Simulation summary

formula  method  remark  shortest distance to an N atom at the most stable adsorption site [Å]  zad − z_top(clean) at the lowest-energy site [Å]  Bader charge at the most stable site [e]  Hirshfeld spin moment (absolute value) of the adsorbed atom at its global-minimum adsorption site [μ_B]
Nb monomer on bare GaN(10-10)  r²SCAN+rVV10  the adatom is metastable, as it's lower once it enters or rearranges the surface  1.94  1.26  1.48  0.92